Computed values

Task: estimate the PET-MAD-S 1.6 (machine-learned potential) result for C$_6$Hf$_3$Nb$_2$Ta (P$\bar{3}$m1).
Answer: volume per atom 11.7 Å³ per atom

Task: estimate the DFT-PBE result for BeS$_4$Sr (P2$_1$/c).
Answer: volume per atom 23.3 Å³ per atom

Task: estimate the MS2 result for ordered HgS$_{0.5}$Se$_{0.5}$ (P$\bar{4}$m2).
Answer: volume per atom 27.6 Å³ per atom

Task: estimate the DFT-PBEsol result for Co$_3$O$_6$PdPt$_2$ (C2/m) (external pressure of 8 GPa).
Answer: volume per atom 9.8 Å³ per atom

Task: estimate the DFT-PBEsol result for Ag$_7$Pd (Pmm2).
Answer: volume per atom 16.4 Å³ per atom

Q: What does DFT-PBEsol give for CoNb$_3$S$_6$ (P6$_3$22) (-1.5% isotropic strain within the (0001) plane)?
A: The volume per atom is 15.6 Å³ per atom.

Task: estimate the DFT-PBEsol result for Hf3ZrCN3 (Pmm2) (-3% biaxial strain in the (001) plane).
Answer: volume per atom 11.2 Å³ per atom

Q: What does DFT-PBE give for BaNaAgSnSe4 (C2) (at 4 GPa)?
A: The volume per atom is 26.8 Å³ per atom.